[PBEsol ΔSCF on r2SCAN+rVV10 geometries] W(110) (clean surface), surface W atom (bonded to H and 10 W, and to 2 C of the adsorbate; 0.1 Å above the adsorbate-free surface's top heavy atom) beside reacted acetic acid (split into C2H4O (on W) and O (on W)), at a coverage of 0.88/nm² (remark: its lab check passed, but had no case like this; other products may be lower): core-level W 4f7/2 binding energy (from the Fermi level, calibrated to one measured line) = 31.27 eV, core-level W 4f7/2 binding-energy shift (relative to the substrate's own line) = -0.12 eV